Within learned potential, on a structure that it relaxed and DFT didn't, the (21-30) surface of NiAs-type NiBi (P63/mmc) is found to have an E_ads(H) (MLIP relaxation and energy) of -0.41 eV, an E_ads(O) (MLIP relaxation and energy) of 0.90 eV and an E_ads(H) − E_ads(O) (MLIP relaxation and energies) of -1.31 eV.
Within learned potential, on a structure that it relaxed and DFT didn't, L21 Co₂FeGa(110) is found to have an E_ads(H) (MLIP relaxation and energy) of -0.74 eV, a MLIP adsorption energy of CH₃ (MLIP-relaxed structure) of 0.20 eV and a MLP-predicted E_ad of H minus that of CH₃ on the MLP-relaxed structure of -0.95 eV.
Within learned potential, on a structure that it relaxed and DFT didn't, half-Heusler GdNiSb(100) is found to have an E_ads(H) (MLIP relaxation and energy) of -0.27 eV, an E_ads(N) (MLIP relaxation and energy) of 0.54 eV and an E_ads(H) − E_ads(N) (MLIP relaxation and energies) of -0.81 eV.
The (113) surface of Er₂NiSn₆ intermetallic (Amm2) was studied in learned potential, on a structure that it relaxed and DFT didn't, where its E_ads(H) (MLIP relaxation and energy) equals -0.37 eV, its MLIP adsorption energy of CH₃ (MLIP-relaxed structure) equals 0.31 eV and its MLP-predicted E_ad of H minus that of CH₃ on the MLP-relaxed structure equals -0.68 eV.
Within learned potential, on a structure that it relaxed and DFT didn't, the (110) surface of NdCu3Al2 (Cmmm) is found to have an E_ads(H) (MLIP relaxation and energy) of -0.67 eV, a MLIP adsorption energy of CH₃ (MLIP-relaxed structure) of 0.13 eV and a MLP-predicted E_ad of H minus that of CH₃ on the MLP-relaxed structure of -0.81 eV.
Within learned potential, on a structure that it relaxed and DFT didn't, the (0001) surface of nickel indium germanide (NiInGe) (R3̄m) is found to have an E_ads(H) (MLIP relaxation and energy) of 0.08 eV, a MLIP adsorption energy of CO (MLIP-relaxed structure) of -0.43 eV and a MLP-predicted E_ad of H minus that of CO on the MLP-relaxed structure of 0.50 eV.
Within learned potential, on a structure that it relaxed and DFT didn't, AlCu₂Mn Heusler alloy(100) (Fm3̄m) is found to have an E_ads(H) (MLIP relaxation and energy) of -0.35 eV, a MLIP adsorption energy of CH₃ (MLIP-relaxed structure) of 0.32 eV and a MLP-predicted E_ad of H minus that of CH₃ on the MLP-relaxed structure of -0.68 eV.
Within PET-MAD, on a structure that it relaxed and DFT didn't, the (001) surface of Hf₂PdAg₂ intermetallic (I4/mmm) is found to have an E_ads(H) (MLIP relaxation and energy) of -0.16 eV, a MLIP adsorption energy of CO (MLIP-relaxed structure) of -0.93 eV and a MLP-predicted E_ad of H minus that of CO on the MLP-relaxed structure of 0.77 eV.
B2 InPd(110) was studied in PET-MAD, on a structure that it relaxed and DFT didn't, where its E_ads(H) (MLIP relaxation and energy) equals 0.01 eV, its MLIP adsorption energy of CO (MLIP-relaxed structure) equals -0.65 eV and its MLP-predicted E_ad of H minus that of CO on the MLP-relaxed structure equals 0.66 eV.
Within PET-MAD, on a structure that it relaxed and DFT didn't, the (001) surface of YTiSi (P4/nmm) is found to have an E_ads(H) (MLIP relaxation and energy) of -0.23 eV.
The (001) surface of hafnium vanadium arsenide (HfVAs) (I4/mmm) was studied in PET-MAD, on a structure that it relaxed and DFT didn't, where its E_ads(H) (MLIP relaxation and energy) equals -0.07 eV.
The (11-21) surface of ErAuIn (P-62m) was studied in learned potential, on a structure that it relaxed and DFT didn't, where its E_ads(H) (MLIP relaxation and energy) equals -0.52 eV, its MLIP adsorption energy of CH₃ (MLIP-relaxed structure) equals 0.38 eV and its MLP-predicted E_ad of H minus that of CH₃ on the MLP-relaxed structure equals -0.90 eV.
Within learned potential, on a structure that it relaxed and DFT didn't, the (110) surface of ruthenium titanium germanide (Ru₂TiGe) (Fm3̄m) is found to have an E_ads(H) (MLIP relaxation and energy) of -0.83 eV, a MLIP adsorption energy of CH₃ (MLIP-relaxed structure) of 0.02 eV and a MLP-predicted E_ad of H minus that of CH₃ on the MLP-relaxed structure of -0.85 eV.
Within PET-MAD, on a structure that it relaxed and DFT didn't, hafnium diphosphide(210) (Pnma) is found to have an E_ads(H) (MLIP relaxation and energy) of -0.08 eV.
Within PET-MAD, on a structure that it relaxed and DFT didn't, the (001) surface of AcCoSb2 (P4/nmm) is found to have an E_ads(H) (MLIP relaxation and energy) of -0.16 eV, a MLIP adsorption energy of CO (MLIP-relaxed structure) of -0.84 eV and a MLP-predicted E_ad of H minus that of CO on the MLP-relaxed structure of 0.68 eV.
Within learned potential, on a structure that it relaxed and DFT didn't, the (100) surface of NbCo2Ni (Ama2) is found to have an E_ads(H) (MLIP relaxation and energy) of -0.75 eV, an E_ads(N) (MLIP relaxation and energy) of -0.67 eV and an E_ads(H) − E_ads(N) (MLIP relaxation and energies) of -0.08 eV.